Calculated properties

When the product complex (PC) for the ligand exchange PtCl2(CO)2(g) + AlI3(g) → PtClI(CO)2(g) + AlClI2(g) (total electron spin 0) is calculated with PBE0-D3(BJ)//ωB97X-D3(BJ) (remark: not checked against measurements), the H_rel (298 K, separated reactants as zero) is -137.7 kJ/mol.
We ran PBE0-D3(BJ)//ωB97X-D3(BJ) on the encounter complex in the gas-phase protolytic reaction of TiF4 with HCOOH yielding Ti(HCOO)F3 and HF (total electron spin 0) (remark: not checked against measurements) and found that its H_rel (298 K, separated reactants as zero) is -56.8 kJ/mol.
We ran ωB97M-V//ωB97X-D3(BJ) on the pre-abstraction complex for HfCl4 + SiCl3 → HfCl3 + SiCl4 (gas phase) (calculated as a doublet) (remark: not checked against measurements; strong spin-orbit coupling is left out) and found that its H_rel (298 K, separated reactants as zero) is -18.1 kJ/mol.
We ran PBE0-D3(BJ)//ωB97X-D3(BJ) on the reactant complex of the gas-phase oxidative addition RhCl(CO) + H2O → RhH(OH)Cl(CO) (triplet) (remark: not checked against measurements) and found that its H_rel (298 K, separated reactants as zero) is -54.7 kJ/mol.
We ran PW6B95-D3(BJ)//ωB97X-D3(BJ) on the reactant complex of the gas-phase silylation MoCl4 + SiH4 → Mo(SiH3)Cl3 + HCl (triplet) (remark: not checked against measurements) and found that its H_rel (298 K, separated reactants as zero) is -9.6 kJ/mol.
When the product complex (PC) for the ligand exchange RuF5(g) + Si2H6(g) → RuHF4(g) + SiH3SiH2F(g) (S = 3/2) is calculated with PW6B95-D3(BJ)//ωB97X-D3(BJ) (remark: not checked against measurements), the H_rel (298 K, separated reactants as zero) is -221.8 kJ/mol.
When the product complex of the gas-phase reaction Hf(CH3O)3Cp + Si(OH)(NH2)3 → Hf(OSi(NH2)3)(CH3O)2Cp + CH3OH (singlet; second reactant: a molecular model of a silanol on nitride; surface modeled: silicon nitride) is calculated with PBE0-D3(BJ)//ωB97X-D3(BJ) (remark: not checked against measurements), the H_rel (298 K, separated reactants as zero) is -74.8 kJ/mol.
We ran PBE0-D3(BJ)//ωB97X-D3(BJ) on the reactant complex of the gas-phase oxidative addition Ir(acac)(CO) + H2O → IrH(acac)(OH)(CO) (singlet; acac: acetylacetonate) (remark: not checked against measurements) and found that its H_rel (298 K, separated reactants as zero) is -121.9 kJ/mol.
We ran PW6B95-D3(BJ)//ωB97X-D3(BJ) on the product complex (PC) for the ligand exchange SnCl2(g) + Si2H6(g) → SnHCl(g) + SiH3SiH2Cl(g) (total electron spin 0) (remark: not checked against measurements) and found that its H_rel (298 K, separated reactants as zero) is 25.7 kJ/mol.
We ran r²SCAN-D4//ωB97X-D3(BJ) on the reactant complex for HN(CH3)2 + cyclo[NHSiH2NHSiH2] → CH3N(CH3)SiH2NHSiH2NH2 in the gas phase (singlet; second reactant: a molecular model of a silazane ring of two Si; surface modeled: silicon nitride) (remark: not checked against measurements; a structure keeps a stray imaginary mode) and found that its H_rel (298 K, separated reactants as zero) is -34.4 kJ/mol.
When the reactant complex of the gas-phase oxidative addition Mo(CH2CHCH2)Cp(CO) + HCl → MoH(CH2CHCH2)CpCl(CO) (singlet) is calculated with ωB97M-V//ωB97X-D3(BJ) (remark: not checked against measurements), the H_rel (298 K, separated reactants as zero) is -51.7 kJ/mol.
We ran ωB97M-V//ωB97X-D3(BJ) on the reactant complex of the gas-phase reaction Al(CH3CH(CH3)O)(CH3)2 + cyclo[OSiH2OSiH2] → Al(OSiH2OSiH2CH3)(CH3CH(CH3)O)(CH3) (singlet; second reactant: a molecular model of a siloxane ring of two Si; surface modeled: silica) (remark: not checked against measurements) and found that its H_rel (298 K, separated reactants as zero) is -79.8 kJ/mol.
We ran PW6B95-D3(BJ)//ωB97X-D3(BJ) on the encounter complex of Si(OCH3)3(CH2CH2CH3) and Si(OH)(OSiH3)3 on the gas-phase pathway to Si(OCH3)2(CH2CH2CH3)(OSi(OSiH3)3) and CH3OH (singlet; second reactant: a molecular model of a lone silanol; surface modeled: silica) (remark: not checked against measurements) and found that its H_rel (298 K, separated reactants as zero) is -55.5 kJ/mol.
We ran PBE0-D3(BJ)//ωB97X-D3(BJ) on the reactant complex of the gas-phase reaction Si(CH3)2(N(CH3)2)2 + HOSiH2OSiH2OH → Si(CH3)2(N(CH3)2)(OSiH2OSiH2OH) + HN(CH3)2 (singlet; second reactant: a molecular model of a pair of neighbouring silanols; surface modeled: silica) (remark: not checked against measurements) and found that its H_rel (298 K, separated reactants as zero) is -64.7 kJ/mol.
When the gas-phase TaI5···BH3 adduct formed prior to ligand exchange to TaHI4 and BH2I (total electron spin 0) is calculated with PBE0-D3(BJ)//ωB97X-D3(BJ) (remark: not checked against measurements), the H_rel (298 K, separated reactants as zero) is -39.4 kJ/mol.
We ran ωB97M-V//ωB97X-D3(BJ) on the product complex of the gas-phase ligand exchange ScCp3 + AlH3 → ScHCp2 + AlH2Cp (singlet) (remark: not checked against measurements) and found that its H_rel (298 K, separated reactants as zero) is -140.2 kJ/mol.